First-principles data

Q: What does PET-OMat-S+D3(BJ) (machine-learned potential) give for Cd$_5$Pb$_2$S$_6$Se in R3m, #160?
A: The average volume per atom is 28.1 Å³/atom.

Q: What does r2SCAN give for ordered Si$_{0.5}$Ge$_{0.4}$Sn$_{0.1}$ in Imm2, #44 (at 6 GPa)?
A: The average volume per atom is 21.0 Å³/atom.

Q: What does PET-MAD-S 1.6 (machine-learned potential) give for Hf$_4$ZrC$_4$ in I4/m, #87?
A: The average volume per atom is 13.9 Å³/atom.

Task: estimate the PBEsol result for Cu$_4$SiGeTe$_6$ in Cm, #8 (-0.8% isotropic strain within the (100) plane).
Answer: average volume per atom 25.5 Å³/atom

Task: estimate the r²SCAN+D3(BJ) result for C$_6$H$_4$BrPO$_2$ in P1, #1 (at 2 GPa).
Answer: average volume per atom 11.7 Å³/atom

Task: estimate the SevenNet-0+D3(BJ) (machine-learned potential) result for CAuClSe in Cmcm, #63 (-1.5% isotropic strain within the (010) plane) (remark: doubtful: it relaxed to a cell whose proportions differ from the given one's by over 8%).
Answer: average volume per atom 31.0 Å³/atom

Q: What does MACE-MPA-0 (machine-learned potential) give for MgSn3 in Pm-3m?
A: The average volume per atom is 26.0 Å³/atom.

Task: estimate the SevenNet-l3i5 (machine-learned potential) result for HoCoC in P4$_2$/mmc, #131 (at 2.5 GPa).
Answer: average volume per atom 14.6 Å³/atom